Simulation summary

formula & system & functional & remark & defect-induced initial-state As 3d core-level shift for one atom 1.9 Å from the defect center [eV] & defect-induced initial-state As 3d core-level shift for one atom 2.3 Å from the defect center [eV] & defect-induced initial-state In 3d core-level shift for one atom 2.8 Å from the defect center [eV] & defect-induced initial-state Al 2p core-level shift for one atom 3.1 Å from the defect center [eV] & defect-induced initial-state O 1s core-level shift for one atom 3.1 Å from the defect center [eV] & defect-induced initial-state Ga 2p core-level shift for one atom 3.1 Å from the defect center [eV] \\
\hline
Al$_2$O$_3$/As-terminated In$_{0.5}$Ga$_{0.5}$As(001) & regular As-As bond with added H (charge +1; 1.4 Å into the In0.5Ga0.5As from the interface; nearest its centre are H at 0.6 Å, As at 1.9 Å and As at 2.3 Å) in a stack & PBEsol on HSE06 geometries & atoms' shifts narrowly missed their lab check; one small model of the interface; the alloy is an ordered stand-in & 0.15 & 0.08 & 0.20 & 0.38 & 0.44 & 0.05 \\